First-principles data

compound & space group & method & result \\
\hline
tetragonal InNbTa$_2$ & No. 123 & DFT (r2SCAN) & modulus of the niobium nuclear quadrupole coupling e²Qq/h 33.3 MHz; Nb NQR frequency ν$_{NQR}$ (highest line) 5.55 MHz; principal EFG component V$_{zz}$ at the In site 3.74 ×10²¹ V/m²; EFG asymmetry (In) 0.00; modulus of the indium nuclear quadrupole coupling e²Qq/h 69.8 MHz; In NQR frequency ν$_{NQR}$ (highest line) 11.6 MHz \\
monoclinic CdFrSbTe$_3$ & No. 11 & r2SCAN+rVV10 & modulus of the antimony nuclear quadrupole coupling e²Qq/h 104 MHz; Sb NQR frequency ν$_{NQR}$ (highest line) 31.1 MHz \\
NiGa2Al6 & Immm & DFT (r2SCAN) & modulus of the gallium nuclear quadrupole coupling e²Qq/h 0.860 MHz; Ga NQR frequency ν$_{NQR}$ (highest line) 0.492 MHz \\
monoclinic Mo$_2$NaO$_8$Ru & No. 12 & r2SCAN+U & modulus of the ruthenium nuclear quadrupole coupling e²Qq/h 213 MHz; Ru NQR frequency ν$_{NQR}$ (highest line) 63.8 MHz; principal EFG component V$_{zz}$ at the Mo site 4.01 ×10²¹ V/m²; EFG asymmetry (Mo) 0.47; modulus of the molybdenum nuclear quadrupole coupling e²Qq/h 2.14 MHz; Mo NQR frequency ν$_{NQR}$ (highest line) 0.616 MHz \\